Simulation summary

[r2SCAN+rVV10 shifted to the HSE06 gap] Rb2 S2 Te1 Zr1 in Cmcm, #63: index of refraction along a at a wavelength of 589 nm = 2.30, n_b(589 nm) = 2.59, index of refraction along c at a wavelength of 589 nm = 2.62